Simulation summary

Compound, Space group, System, expt., Method, Remark, Result
MgCu2Ga, P6_3/mmc, -, -, r2SCAN, -, atomic volume 14.7 Å3/atom
Sc3P2S, Immm, spin-orbit: if heavy, -, r2SCAN, -, "phonon-limited resistivity at room temperature along the most conductive direction (r2SCAN, with any spin-orbit correction) 13.34 μΩ cm; maximum-to-minimum directional resistivity ratio from r2SCAN with any spin-orbit coupling correction 1.07; phonon-limited resistivity at 77 K from the Ziman formula (r2SCAN, including any spin-orbit correction) 1.08 μΩ cm; phonon-limited TCR at room temperature (r2SCAN, including any SOC correction) 0.409 % per K; electron Drude lifetime τD at room temperature from r2SCAN, with spin–orbit correction if any 17.9 fs; r2SCAN plasma frequency 4.43 eV"
RuOsBe2Ge2, P4mm, -, -, r2SCAN, -, ρ 10.45 g/cm^3; E_compound − E_competing phases 44 meV/atom; atomization energy per atom 5.22 eV/atom
CsBa5Ta4Nb2O18, Pmmm, -, -, r2SCAN, -, polarization-dependent reflectance difference (633 nm) 7 points; a* − b* 42
Gd2O3 (gadolinia), Pnma, -, Gd2O3 (Ia-3): electronic permittivity 4.41 (square of refractive index), "HSE06, on the structure from r2SCAN", -, ε∞ 4.37
LaMnO3 (lanthanum manganite), Pnma, -, -, r2SCAN, -, "lowest principal plasma energy 2.81 eV; Ep,mid/Ep,max of the three principal plasma energies 1; α_sol (flat surface) 73 %; light transmittance τv of a layer of thickness 10 nm under daylight illumination 94 %; plasmonic FOM (−Re ε/Im ε) at 633 nm 0.00; reflectivity R(λ = 633 nm) 6 %"
Nd3ON2, P-3m1, -, -, r2SCAN, 4f moments left out, magnetic moment per atom 0.00 μ_B/atom
Sc7B8O3, P-3m1, spin-orbit: if heavy, -, r2SCAN, -, "phonon-limited resistivity at room temperature along the most conductive direction (r2SCAN, with any spin-orbit correction) 20.76 μΩ cm; maximum-to-minimum directional resistivity ratio from r2SCAN with any spin-orbit coupling correction 1.54; phonon-limited resistivity at 77 K from the Ziman formula (r2SCAN, including any spin-orbit correction) 0.65 μΩ cm; temperature coefficient of the phonon-limited resistivity at room temperature 0.518 % per K; electron Drude lifetime τD at room temperature from r2SCAN, with spin–orbit correction if any 18.7 fs; ħω_p (r2SCAN, incl. any SOC correction) 3.34 eV"